| formula | case | method | remark | segregation energy from the fifth atomic layer to an adatom's place (negative if favourable) [eV] | segregation energy from the fifth atomic layer to the top atomic layer (a site that bears an adatom) (negative if favourable) [eV] | segregation energy from the fifth atomic layer to the top atomic layer (a threefold site) (negative if favourable) [eV] | energy change on moving the solute from the fifth to the third atomic layer (negative if favourable) [eV] |
|---|---|---|---|---|---|---|---|
| clean GaN(0001) with a 2×2 Ga-adatom reconstruction | neutral Al atom on Ga's site, 1.05 nm² cell | rev-vdW-DF2//r2SCAN+rVV10 | r2SCAN+rVV10 missed its lab check | 2.26 | 0.63 | 0.37 | -0.09 |
| clean GaN(0001) with a 2×2 Ga-adatom reconstruction | neutral B atom on Ga's site, 1.05 nm² cell | r2SCAN+rVV10 | this method missed its lab check | 0.94 | -0.42 | -0.80 | -0.19 |